Relaxed structures from a DFT study of these cases:
- an O vacancy with added N near the interface of amorphous HfO2 on amorphous SiO2
- an O vacancy near the interface of amorphous HfO2 on amorphous SiO2

They can include metastable forms and reference structures, such as a clean host or a free molecule. Learned potentials proposed many of the starting structures, and made any amorphous part.

A periodic cell (Hf40NO149Si35, charge -3), relaxed in r2SCAN:
225
Lattice="11 0 0 0 11 0 0 0 24.3671" pbc="T T T"
O 7.026 3.631 0.057
Si 8.031 2.354 0.194
Hf 3.363 10.788 0.172
Hf 8.123 7.256 0.39
O 1.413 3.174 0.515
O 0.875 8.758 0.602
O 7.041 1.23 0.872
Hf 4.351 7.611 0.885
O 8.875 5.39 1.016
O 9.388 2.706 1.052
Hf 10.697 4.519 1.075
O 1.665 0.33 1.183
O 6.23 8.061 1.209
O 9.101 8.858 1.335
Hf 7.286 10.112 1.425
Hf 10.817 10.451 1.435
O 3.993 0.947 1.825
O 3.492 9.296 1.84
O 9.002 0.199 2.02
Hf 2.226 2.083 2.135
O 0.663 5.864 2.242
O 4.172 3.403 2.539
O 3.482 6.704 2.46
Hf 5.692 2.002 2.714
O 0.159 1.357 2.9
O 7.401 3.075 2.886
O 5.844 10.832 2.918
Hf 8.022 5.245 2.965
O 0.198 9.13 2.987
Hf 9.198 1.942 3.127
O 9.798 4.185 3.204
Hf 1.606 7.619 3.178
O 7.528 9.137 3.245
Hf 9.278 8.228 3.306
O 1.452 3.442 3.405
Hf 3.758 10.455 3.466
O 6.061 5.464 3.638
Hf 4.072 5.118 3.683
O 2.541 0.979 3.935
Hf 0.357 5.002 4.325
O 8.138 0.63 4.37
O 10.914 7.102 4.384
O 2.776 8.747 4.41
O 8.348 6.608 4.473
O 5.349 1.734 4.634
O 2.191 5.968 4.557
Hf 6.696 10.053 4.829
Hf 1.099 1.966 5.004
O 9.994 2.322 5.16
O 4.703 10.162 5.185
O 3.853 3.871 5.304
O 9.173 9.089 5.318
O 6.149 8.149 5.42
O 4.503 6.258 5.556
O 0.271 0.139 5.677
Hf 6.597 6.148 5.679
O 1.246 3.872 5.816
O 7.545 4.354 5.775
O 10.158 5.289 6.035
Hf 9.185 0.294 6.056
Hf 4.154 8.344 6.091
Hf 9.763 7.32 6.165
Hf 4.438 2.195 6.347
O 2.422 1.639 6.598
Hf 9.124 3.586 6.642
Hf 2.731 5.15 6.554
O 7.298 10.615 6.691
O 8.035 6.814 7.116
O 0.419 8.027 7.124
O 8.39 1.784 7.168
Hf 0.81 10.06 7.229
O 2.76 9.707 7.329
O 4.931 0.49 7.447
O 3.11 7.025 7.385
O 5.885 2.837 7.639
O 9.779 10.271 7.762
O 3.417 3.737 7.91
O 5.09 8.682 7.867
O 10.976 3.067 8.029
O 1.246 5.504 8.053
O 5.792 5.742 8.133
Hf 6.764 0.948 8.205
Hf 1.889 2.219 8.523
O 8.772 4.194 8.581
O 0.828 0.469 8.664
Hf 1.672 7.407 8.766
Hf 3.994 10.375 8.914
Hf 7.762 5.997 8.954
Hf 5.084 3.966 9.245
Hf 10.824 4.615 9.259
O 9.754 6.459 9.329
Hf 4.9 7.364 9.334
N 3.393 1.298 9.448
O 0.422 8.927 9.587
O 6.091 10.423 9.582
O 8.442 1.095 9.654
O 3.185 8.479 9.65
Hf 10.082 10.799 9.715
O 3.747 5.795 9.915
O 6.932 7.564 9.854
O 6.017 2.192 10.082
O 6.838 4.619 10.235
O 1.399 3.548 10.302
Hf 7.976 2.915 10.547
O 1.071 6.294 10.524
O 9.051 9.249 10.646
O 9.858 3.687 10.94
Hf 10.418 7.671 10.892
Hf 7.045 9.346 10.966
O 4.014 3.663 11.068
O 10.839 0.865 11.165
Hf 4.177 1.649 11.326
O 5.123 8.31 11.333
O 3.878 10.559 11.309
Hf 2.594 5.065 11.426
Hf 0.286 2.587 11.881
O 9.031 6.627 11.993
Si 4.183 9.293 12.231
O 7.335 10.846 12.189
O 2.368 1.872 12.353
O 7.867 2.408 12.424
O 0.34 8.001 12.598
O 5.424 1.538 12.901
Si 6.982 1.178 13.02
O 1.023 4.345 12.978
O 3.471 5.919 13.01
O 7.268 8.204 13.013
O 2.935 8.682 13.071
Si 8.418 7.083 13.38
O 5.199 9.735 13.46
Si 1.854 1.439 13.846
O 0.325 1.917 13.798
Si 0.058 7.659 14.132
O 1.986 10.871 14.074
O 7.723 5.904 14.246
Si 6.167 8.668 14.164
O 9.634 4.16 14.289
Si 0.233 4.585 14.4
Si 4.307 6.055 14.364
O 5.361 7.306 14.444
O 9.459 7.855 14.371
Si 2.321 9.357 14.417
O 7.435 0.92 14.57
O 5.059 4.629 14.619
O 0.402 6.171 14.623
O 2.791 2.199 14.912
O 0.993 8.651 14.996
Si 8.414 4.773 15.178
O 7.041 9.381 15.334
O 3.408 9.321 15.62
O 3.444 6.306 15.741
Si 7.637 10.867 15.746
O 7.216 3.837 15.79
O 0.71 3.934 15.807
Si 5.596 3.946 15.987
O 4.927 2.5 16.322
O 9.178 10.928 16.288
Si 3.375 2.043 16.4
O 9.175 5.429 16.446
O 3.08 0.556 16.935
O 0.275 1.487 16.853
O 6.783 0.311 17.04
Si 0.867 3.002 17.105
Si 3.344 9.984 17.086
O 5.066 4.881 17.228
Si 4.185 6.258 17.186
O 2.468 2.964 17.387
O 5.289 7.422 17.414
Si 9.986 0.701 17.468
O 4.73 9.893 17.833
Si 8.924 5.758 17.997
O 2.328 9.136 18.012
O 7.604 6.618 18.125
O 9.121 1.86 18.24
Si 6.158 10.438 18.224
O 3.077 6.537 18.335
O 0.116 3.539 18.447
O 10.169 6.59 18.569
Si 6.427 7.577 18.559
O 7.005 9.094 18.556
O 10.391 10.634 18.62
O 8.666 4.39 18.812
Si 9.659 3.154 19.074
Si 2.581 7.92 19.068
O 5.997 0.368 19.506
O 1.201 7.625 19.78
O 5.893 7.132 20.018
Si 10.657 7.261 19.953
Si 9.897 10.249 20.128
O 3.648 8.403 20.195
O 9.853 8.64 20.249
O 8.424 10.835 20.398
Si 7.031 0.578 20.716
O 9.683 2.908 20.68
O 7.215 2.165 20.84
Si 4.735 7.567 21.079
O 10.466 6.2 21.15
O 10.901 10.921 21.191
O 3.951 6.279 21.65
Si 8.386 2.913 21.672
O 6.362 10.963 22.025
O 7.877 4.391 22.058
O 5.447 8.502 22.197
O 0.996 1.869 22.574
O 5.274 4.28 22.63
O 1.062 7.53 22.626
Si 0.434 0.334 22.664
O 2.683 4.065 22.686
Si 10.74 6.532 22.735
Si 3.915 5.143 22.838
O 1.727 10.277 22.929
O 8.594 2.062 23.038
Si 6.196 9.704 23.01
Si 6.737 4.677 23.206
O 9.514 7.323 23.343
Si 2.104 2.73 23.424
O 0.05 5.218 23.62
Si 1.619 8.694 23.567
O 6.761 6.188 23.679
O 3.271 1.664 23.76
O 3.228 8.633 23.805
O 7.555 9.316 23.765
O 10.448 0.033 23.87
O 3.905 5.928 24.235
O 5.31 10.26 24.263

A periodic cell (Hf40NO149Si35, charge -2, net moment 1 μB), relaxed in r2SCAN:
225
Lattice="11 0 0 0 11 0 0 0 24.3671" pbc="T T T"
O 7.042 3.681 0.046
Si 7.995 2.362 0.185
Hf 8.061 7.327 0.197
Hf 3.345 10.783 0.205
O 1.273 3.242 0.553
O 0.818 8.763 0.568
O 7.022 1.246 0.9
Hf 4.335 7.609 0.906
O 9.315 2.778 1.066
O 1.655 0.312 1.211
Hf 10.59 4.594 1.163
O 6.255 7.994 1.21
O 9.045 8.707 1.402
Hf 10.846 10.434 1.401
O 8.739 5.777 1.466
Hf 7.274 10.082 1.481
O 3.995 0.912 1.845
O 3.486 9.303 1.844
O 9.013 0.142 1.978
Hf 2.249 2.117 2.102
O 0.64 5.878 2.246
O 4.171 3.382 2.515
O 3.452 6.706 2.462
Hf 5.658 1.957 2.71
O 0.166 1.391 2.881
O 5.845 10.804 2.918
O 7.382 3.011 2.951
O 0.214 9.17 3.007
Hf 9.242 1.883 3.124
O 9.837 4.081 3.237
Hf 1.623 7.604 3.229
Hf 7.938 4.961 3.264
O 7.535 9.125 3.286
O 1.549 3.476 3.406
Hf 9.361 8.319 3.433
Hf 3.726 10.45 3.5
O 6 5.495 3.625
Hf 4.034 5.091 3.692
O 2.535 0.995 3.912
Hf 0.409 5.02 4.306
O 8.172 0.592 4.355
O 8.362 6.683 4.361
O 10.927 7.126 4.407
O 2.774 8.774 4.44
O 5.344 1.706 4.631
O 2.236 5.986 4.592
Hf 6.69 10.087 4.852
Hf 1.115 2.004 4.998
O 9.99 2.276 5.179
O 4.702 10.172 5.203
O 3.883 3.882 5.312
O 9.242 9.127 5.328
O 7.686 4.412 5.45
O 6.17 8.168 5.432
O 4.516 6.289 5.58
O 0.297 0.151 5.676
Hf 6.58 6.217 5.699
O 1.28 3.878 5.829
O 10.181 5.303 6.031
Hf 9.208 0.321 6.076
Hf 4.146 8.364 6.125
Hf 9.83 7.307 6.205
Hf 4.442 2.201 6.358
O 2.436 1.644 6.597
Hf 9.152 3.598 6.609
Hf 2.737 5.171 6.575
O 7.316 10.631 6.697
O 8.37 1.825 7.148
O 8.055 6.79 7.083
O 0.457 8.057 7.135
Hf 0.837 10.099 7.237
O 2.783 9.726 7.337
O 3.133 7.041 7.425
O 4.948 0.516 7.459
O 5.908 2.88 7.607
O 9.797 10.292 7.764
O 3.431 3.746 7.915
O 5.109 8.71 7.871
O 10.959 3.089 7.982
O 1.25 5.526 8.051
O 5.824 5.759 8.092
Hf 6.775 0.979 8.215
Hf 1.897 2.239 8.521
O 8.761 4.229 8.513
O 0.83 0.498 8.676
Hf 1.68 7.429 8.793
Hf 4.014 10.395 8.935
Hf 7.771 6.021 8.96
Hf 5.093 3.981 9.243
Hf 10.82 4.627 9.23
O 9.769 6.482 9.299
Hf 4.902 7.379 9.329
N 3.396 1.316 9.444
O 8.453 1.119 9.648
O 0.428 8.946 9.603
O 6.103 10.449 9.591
O 3.196 8.5 9.659
Hf 10.089 10.809 9.726
O 6.934 7.593 9.831
O 3.771 5.8 9.915
O 6.023 2.214 10.055
O 6.853 4.64 10.223
O 1.39 3.559 10.279
O 1.079 6.306 10.523
Hf 7.971 2.922 10.562
O 9.053 9.26 10.647
O 9.85 3.706 10.906
Hf 10.414 7.678 10.895
Hf 7.048 9.359 10.976
O 4.016 3.672 11.064
O 10.828 0.883 11.175
Hf 4.16 1.661 11.335
O 5.127 8.316 11.32
O 3.887 10.568 11.296
Hf 2.599 5.077 11.431
Hf 0.277 2.612 11.872
O 9.007 6.629 11.957
Si 4.181 9.295 12.219
O 7.353 10.858 12.196
O 2.353 1.875 12.342
O 7.864 2.42 12.433
O 0.333 7.971 12.601
O 5.426 1.544 12.885
Si 6.983 1.184 13.03
O 1.032 4.354 12.97
O 3.475 5.926 13.012
O 7.264 8.203 13.006
O 2.922 8.689 13.041
Si 8.404 7.065 13.359
O 5.2 9.732 13.444
Si 1.833 1.434 13.835
O 0.315 1.945 13.79
O 1.929 10.86 14.036
Si 0.05 7.634 14.138
O 7.711 5.875 14.208
Si 6.166 8.67 14.161
O 9.643 4.157 14.273
Si 0.242 4.571 14.403
Si 4.315 6.051 14.368
O 5.363 7.307 14.447
O 9.448 7.817 14.36
Si 2.294 9.354 14.387
O 7.419 0.93 14.583
O 5.062 4.62 14.608
O 0.413 6.156 14.639
O 2.792 2.161 14.901
O 0.979 8.641 14.987
Si 8.411 4.759 15.155
O 7.041 9.387 15.325
O 3.392 9.327 15.577
Si 7.652 10.866 15.745
O 7.222 3.814 15.765
O 0.711 3.914 15.81
O 3.46 6.293 15.751
Si 5.603 3.918 15.967
O 4.943 2.465 16.286
O 9.204 10.919 16.255
Si 3.391 2.016 16.385
O 9.154 5.431 16.425
O 0.303 1.46 16.848
O 3.096 0.538 16.944
O 6.837 0.295 17.072
Si 0.892 2.977 17.102
Si 3.359 9.963 17.054
O 5.072 4.835 17.221
Si 4.202 6.218 17.194
Si 10.006 0.677 17.449
O 2.494 2.95 17.369
O 5.319 7.365 17.438
O 4.771 9.844 17.745
Si 8.949 5.731 17.986
O 2.359 9.107 17.993
O 9.146 1.832 18.231
O 7.634 6.581 18.191
Si 6.173 10.391 18.209
O 3.098 6.504 18.346
O 0.155 3.498 18.459
O 10.211 6.563 18.531
Si 6.446 7.537 18.586
O 7.019 9.053 18.564
O 10.389 10.603 18.605
O 8.711 4.361 18.8
Si 9.691 3.119 19.068
Si 2.605 7.898 19.054
O 5.968 0.286 19.517
O 1.227 7.613 19.778
Si 10.684 7.238 19.916
O 5.907 7.11 20.054
Si 9.901 10.219 20.111
O 3.666 8.394 20.188
O 9.877 8.61 20.234
O 8.418 10.779 20.405
Si 7.023 0.527 20.698
O 9.691 2.865 20.678
O 7.217 2.114 20.799
O 10.486 6.168 21.115
Si 4.735 7.558 21.086
O 10.899 10.911 21.178
Si 8.376 2.864 21.64
O 3.937 6.283 21.675
O 7.835 4.339 21.995
O 6.359 10.971 22.044
O 5.432 8.502 22.217
Si 0.428 0.337 22.646
O 0.987 1.876 22.588
O 5.222 4.241 22.63
O 1.034 7.508 22.641
O 2.614 4.109 22.744
Si 10.681 6.554 22.689
Si 3.888 5.145 22.855
O 1.728 10.282 22.927
O 8.556 2.045 23.037
Si 6.168 9.714 23.015
Si 6.705 4.641 23.138
O 9.431 7.411 23.174
Si 2.013 2.785 23.489
O 6.785 6.171 23.546
Si 1.599 8.693 23.554
O 10.819 5.286 23.682
O 3.2 8.619 23.826
O 7.535 9.318 23.775
O 10.442 0.035 23.855
O 3.178 1.758 23.953
O 3.939 5.927 24.255
O 5.295 10.242 24.286

A periodic cell (Hf40NO149Si35, charge -1), relaxed in r2SCAN:
225
Lattice="11 0 0 0 11 0 0 0 24.3671" pbc="T T T"
O 7.039 3.7 0.064
Si 7.989 2.378 0.189
Hf 8.048 7.346 0.183
Hf 3.336 10.778 0.209
O 1.232 3.263 0.56
O 0.826 8.751 0.596
O 7.009 1.266 0.909
Hf 4.337 7.609 0.899
O 9.305 2.801 1.079
O 1.659 0.289 1.235
Hf 10.595 4.604 1.164
O 6.253 8.005 1.218
O 9.047 8.72 1.402
Hf 10.831 10.44 1.415
O 8.724 5.828 1.516
Hf 7.264 10.093 1.479
O 3.994 0.905 1.858
O 3.469 9.296 1.859
O 8.992 0.153 1.974
Hf 2.235 2.105 2.082
O 0.656 5.86 2.275
O 4.151 3.386 2.516
O 3.454 6.714 2.463
Hf 5.649 1.964 2.707
O 0.145 1.345 2.861
O 5.848 10.804 2.925
O 7.378 3.01 2.98
O 0.201 9.149 3.007
Hf 9.236 1.879 3.121
O 9.826 4.109 3.231
Hf 1.634 7.638 3.212
Hf 7.912 4.968 3.275
O 7.538 9.121 3.288
O 1.487 3.434 3.409
Hf 9.34 8.277 3.409
Hf 3.738 10.459 3.495
Hf 4.021 5.095 3.685
O 5.991 5.492 3.656
O 2.529 0.995 3.906
Hf 0.39 4.989 4.335
O 8.376 6.67 4.349
O 8.181 0.583 4.362
O 10.934 7.109 4.397
O 2.756 8.767 4.442
O 5.323 1.699 4.625
O 2.197 5.981 4.563
Hf 6.692 10.067 4.857
Hf 1.134 1.966 5.019
O 10.018 2.303 5.161
O 4.704 10.155 5.198
O 3.873 3.881 5.304
O 9.273 9.099 5.294
O 6.166 8.14 5.442
O 7.691 4.428 5.463
O 4.476 6.284 5.577
O 0.301 0.142 5.69
O 1.274 3.883 5.815
Hf 6.545 6.194 5.768
O 10.192 5.313 6.032
Hf 9.214 0.312 6.076
Hf 4.136 8.365 6.136
Hf 9.839 7.311 6.22
Hf 4.445 2.198 6.361
O 2.436 1.645 6.604
Hf 9.161 3.591 6.625
Hf 2.753 5.164 6.585
O 7.33 10.615 6.693
O 8.377 1.82 7.132
O 8.071 6.816 7.079
O 0.473 8.039 7.129
O 2.786 9.722 7.337
Hf 0.837 10.084 7.26
O 3.152 7.029 7.443
O 4.954 0.51 7.451
O 5.915 2.876 7.596
O 9.794 10.274 7.759
O 3.439 3.743 7.904
O 5.111 8.713 7.868
O 10.958 3.094 7.962
O 1.261 5.516 8.037
O 5.859 5.765 8.021
Hf 6.776 0.977 8.216
Hf 1.9 2.231 8.548
O 8.764 4.231 8.513
O 0.823 0.503 8.677
Hf 1.686 7.417 8.802
Hf 4.027 10.39 8.942
Hf 7.788 6.035 8.957
Hf 5.1 3.97 9.246
Hf 10.828 4.624 9.229
O 9.791 6.488 9.265
Hf 4.902 7.376 9.326
N 3.412 1.317 9.439
O 8.46 1.134 9.635
O 0.44 8.946 9.581
O 6.109 10.452 9.588
O 3.201 8.493 9.657
Hf 10.078 10.818 9.729
O 6.934 7.596 9.815
O 3.797 5.782 9.904
O 6.034 2.217 10.042
O 6.846 4.654 10.201
O 1.392 3.547 10.27
O 1.088 6.293 10.513
Hf 7.974 2.932 10.559
O 9.057 9.258 10.636
O 9.856 3.711 10.897
Hf 10.42 7.682 10.887
Hf 7.051 9.355 10.985
O 4.021 3.662 11.06
O 10.828 0.883 11.171
O 5.129 8.312 11.305
O 3.886 10.56 11.286
Hf 4.155 1.652 11.351
Hf 2.61 5.068 11.44
Hf 0.273 2.61 11.884
O 9.002 6.631 11.921
Si 4.184 9.288 12.214
O 7.375 10.868 12.176
O 2.351 1.873 12.34
O 7.872 2.428 12.425
O 0.343 7.96 12.584
O 5.441 1.538 12.872
Si 7 1.184 13.024
O 1.045 4.349 12.966
O 3.486 5.924 13.003
O 7.271 8.2 12.99
O 2.932 8.682 13.042
Si 8.409 7.055 13.335
O 5.218 9.731 13.423
Si 1.837 1.43 13.84
O 0.316 1.935 13.79
O 1.951 10.858 14.027
Si 0.06 7.631 14.127
O 7.716 5.863 14.178
Si 6.177 8.667 14.153
O 9.655 4.163 14.265
O 9.457 7.803 14.333
Si 0.254 4.573 14.405
Si 4.324 6.049 14.366
O 5.372 7.306 14.433
Si 2.306 9.352 14.39
O 7.434 0.924 14.572
O 5.067 4.618 14.6
O 0.434 6.157 14.63
O 2.795 2.166 14.897
O 0.98 8.647 14.973
Si 8.415 4.76 15.144
O 7.053 9.383 15.313
O 3.4 9.321 15.581
O 3.469 6.297 15.744
Si 7.653 10.864 15.743
O 7.228 3.812 15.752
O 0.716 3.912 15.81
Si 5.609 3.918 15.962
O 4.946 2.467 16.28
O 9.198 10.918 16.268
Si 3.394 2.017 16.384
O 9.147 5.444 16.413
O 0.3 1.46 16.849
O 3.1 0.535 16.932
O 6.813 0.294 17.051
Si 0.894 2.975 17.106
Si 3.356 9.961 17.059
O 5.081 4.839 17.213
Si 4.212 6.222 17.19
O 2.496 2.946 17.369
O 5.33 7.369 17.43
Si 10.006 0.677 17.458
O 4.757 9.842 17.774
Si 8.948 5.733 17.98
O 2.348 9.106 17.99
O 9.145 1.829 18.243
O 7.641 6.588 18.203
Si 6.168 10.396 18.206
O 3.109 6.51 18.343
O 0.156 3.498 18.461
O 10.217 6.555 18.527
Si 6.451 7.547 18.584
O 7.024 9.064 18.557
O 10.393 10.606 18.616
O 8.709 4.36 18.789
Si 9.69 3.122 19.069
Si 2.603 7.898 19.052
O 5.979 0.297 19.511
O 1.23 7.599 19.783
Si 10.684 7.234 19.909
O 5.905 7.128 20.053
Si 9.901 10.216 20.117
O 3.655 8.399 20.194
O 9.881 8.606 20.235
O 8.421 10.777 20.425
Si 7.025 0.531 20.699
O 9.688 2.879 20.683
O 7.217 2.118 20.81
O 10.479 6.171 21.119
Si 4.73 7.566 21.083
O 10.9 10.902 21.193
Si 8.374 2.874 21.643
O 3.939 6.287 21.682
O 7.827 4.346 22.006
O 6.348 10.979 22.044
O 5.422 8.504 22.229
O 0.986 1.877 22.598
O 5.212 4.239 22.646
Si 0.424 0.338 22.655
Si 10.659 6.577 22.685
O 1.024 7.512 22.655
O 2.599 4.12 22.759
Si 3.882 5.151 22.858
O 8.555 2.06 23.048
Si 6.156 9.724 23.013
O 1.726 10.287 22.953
Si 6.696 4.646 23.143
O 9.414 7.444 23.162
Si 1.99 2.802 23.5
O 6.775 6.176 23.558
Si 1.593 8.691 23.57
O 10.769 5.32 23.707
O 3.196 8.623 23.836
O 7.523 9.332 23.782
O 10.445 0.039 23.873
O 3.14 1.79 24.034
O 3.932 5.93 24.263
O 5.287 10.251 24.293

A periodic cell (Hf40NO149Si35, charge +2, net moment 1 μB), relaxed in r2SCAN:
225
Lattice="11 0 0 0 11 0 0 0 24.3671" pbc="T T T"
O 7.028 3.697 0.089
Hf 8.041 7.372 0.141
Si 7.997 2.389 0.184
Hf 3.314 10.777 0.219
O 1.2 3.301 0.553
O 0.833 8.752 0.632
O 7.023 1.275 0.948
Hf 4.346 7.633 0.878
O 9.303 2.814 1.098
Hf 10.609 4.629 1.148
O 6.254 8.037 1.248
O 1.65 0.31 1.292
O 9.025 8.722 1.431
Hf 10.83 10.446 1.402
O 8.721 5.835 1.484
Hf 7.244 10.075 1.485
O 4.009 0.919 1.854
O 3.434 9.313 1.894
O 8.998 0.143 2.017
Hf 2.273 2.156 2.014
O 0.644 5.92 2.294
O 4.175 3.423 2.488
O 3.44 6.743 2.454
Hf 5.661 1.984 2.63
O 0.133 1.402 2.94
O 7.365 3.055 2.981
O 0.193 9.186 3.043
O 5.809 10.798 2.955
Hf 9.202 1.893 3.102
Hf 7.913 5.003 3.175
Hf 1.619 7.682 3.18
O 9.81 4.15 3.251
O 7.518 9.162 3.335
O 1.501 3.497 3.358
Hf 9.321 8.337 3.428
Hf 3.734 10.495 3.509
Hf 4.024 5.147 3.615
O 5.988 5.555 3.613
O 2.556 1.055 3.881
Hf 0.388 5.023 4.314
O 8.339 6.696 4.34
O 8.133 0.615 4.398
O 10.915 7.143 4.417
O 2.784 8.774 4.479
O 5.367 1.719 4.582
O 2.203 6.001 4.574
Hf 1.08 1.981 4.899
Hf 6.638 10.153 4.86
O 9.959 2.309 5.167
O 3.912 3.911 5.281
O 4.635 10.293 5.334
O 9.226 9.138 5.363
O 7.607 4.443 5.478
O 6.104 8.234 5.464
O 4.486 6.314 5.561
O 0.285 0.174 5.696
Hf 6.554 6.259 5.656
O 1.287 3.864 5.79
O 10.174 5.308 6.027
Hf 9.205 0.346 6.077
Hf 4.106 8.391 6.133
Hf 4.418 2.253 6.213
Hf 9.825 7.319 6.213
O 2.427 1.628 6.515
Hf 2.764 5.183 6.528
Hf 9.075 3.621 6.55
O 7.166 10.728 6.759
O 8.035 6.825 7.061
O 0.454 8.098 7.117
O 8.413 1.828 7.195
Hf 0.873 10.138 7.259
O 3.153 7.005 7.45
O 2.794 9.648 7.465
O 5.891 2.736 7.571
O 9.857 10.393 7.793
O 10.97 3.055 7.934
O 3.44 3.697 7.864
O 4.446 0.783 7.979
O 1.253 5.476 7.99
O 5.093 8.674 7.972
O 5.847 5.71 8.062
Hf 6.862 0.985 8.328
Hf 1.774 2.358 8.331
O 8.815 4.234 8.492
Hf 1.62 7.375 8.736
O 1.024 0.522 8.756
Hf 7.817 6.015 8.92
N 3.685 1.18 9.055
Hf 4.04 10.011 9.148
Hf 5.114 3.939 9.226
Hf 10.818 4.63 9.23
O 9.824 6.502 9.211
Hf 4.936 7.202 9.344
O 0.444 8.96 9.604
O 6.115 10.421 9.606
O 8.445 1.13 9.664
O 3.146 8.271 9.739
Hf 10.146 10.743 9.777
O 3.854 5.635 9.921
O 6.937 7.517 9.856
O 5.986 2.152 10.073
O 1.414 3.466 10.19
O 6.873 4.582 10.169
O 1.07 6.203 10.474
Hf 8.029 2.933 10.612
O 9.07 9.228 10.646
O 9.891 3.686 10.891
Hf 10.439 7.64 10.912
O 3.974 3.501 10.962
Hf 7.08 9.306 11.019
O 10.779 0.855 11.202
O 5.101 8.358 11.22
O 3.797 10.532 11.277
Hf 4.317 1.581 11.412
Hf 2.601 4.99 11.45
Hf 0.34 2.566 11.875
O 9.003 6.611 11.893
O 7.346 10.886 12.137
Si 4.165 9.25 12.231
O 2.426 1.811 12.272
O 7.862 2.436 12.46
O 0.381 7.917 12.573
O 5.46 1.545 12.937
O 1.067 4.317 12.931
O 3.526 5.841 12.957
O 7.279 8.183 12.966
Si 7.046 1.166 13.068
O 2.954 8.602 13.057
Si 8.419 7.026 13.326
O 5.241 9.715 13.375
O 0.397 1.877 13.745
Si 1.921 1.381 13.808
O 2.058 10.809 13.963
Si 0.084 7.609 14.128
O 9.676 4.151 14.231
O 7.73 5.836 14.157
Si 6.179 8.641 14.151
Si 4.342 5.999 14.35
O 9.477 7.783 14.296
Si 0.272 4.55 14.399
O 5.366 7.281 14.362
Si 2.342 9.307 14.411
O 7.478 0.874 14.582
O 5.099 4.581 14.58
O 0.475 6.133 14.6
O 2.869 2.147 14.84
O 0.985 8.646 14.962
Si 8.438 4.738 15.138
O 7.056 9.353 15.298
O 3.441 9.269 15.588
O 7.253 3.787 15.735
O 3.482 6.269 15.711
O 0.737 3.861 15.774
Si 7.67 10.82 15.777
Si 5.634 3.898 15.963
O 4.976 2.444 16.269
O 9.208 10.872 16.294
Si 3.425 1.993 16.357
O 9.176 5.433 16.392
O 0.305 1.43 16.835
O 3.107 0.503 16.861
O 6.795 0.269 17.044
Si 0.906 2.94 17.094
Si 3.365 9.938 17.065
O 5.093 4.831 17.192
Si 4.216 6.211 17.173
O 2.512 2.916 17.328
O 5.328 7.367 17.404
Si 10.021 0.653 17.475
O 4.745 9.84 17.817
Si 8.95 5.723 17.963
O 2.336 9.089 17.972
O 9.158 1.809 18.249
O 7.627 6.562 18.159
Si 6.168 10.383 18.224
O 3.107 6.501 18.316
O 0.169 3.48 18.439
O 10.206 6.558 18.517
O 7.036 9.051 18.538
Si 6.454 7.536 18.561
O 10.407 10.591 18.638
O 8.721 4.347 18.766
Si 2.599 7.884 19.038
Si 9.703 3.113 19.059
O 5.997 0.291 19.523
O 1.232 7.581 19.778
Si 10.684 7.228 19.897
O 5.913 7.135 20.04
Si 9.902 10.203 20.132
O 3.651 8.39 20.18
O 9.883 8.595 20.253
O 8.428 10.772 20.459
Si 7.036 0.539 20.711
O 9.697 2.892 20.682
O 7.224 2.126 20.822
O 10.483 6.166 21.116
Si 4.736 7.573 21.064
O 10.905 10.888 21.212
Si 8.384 2.886 21.639
O 3.955 6.301 21.692
O 7.834 4.353 22.034
O 6.344 0.007 22.066
O 5.417 8.512 22.232
O 0.99 1.887 22.602
Si 0.417 0.353 22.656
O 5.205 4.238 22.673
Si 10.662 6.59 22.666
O 1.024 7.528 22.667
O 2.595 4.146 22.768
Si 3.886 5.169 22.86
Si 6.14 9.741 23.008
O 1.72 10.308 23
O 8.568 2.072 23.056
Si 6.691 4.643 23.156
O 9.424 7.466 23.157
Si 1.969 2.837 23.492
O 6.764 6.174 23.591
Si 1.584 8.7 23.585
O 10.77 5.347 23.714
O 7.507 9.349 23.798
O 10.444 0.063 23.891
O 3.188 8.646 23.856
O 3.093 1.842 24.129
O 3.935 5.949 24.275
O 5.269 10.251 24.31
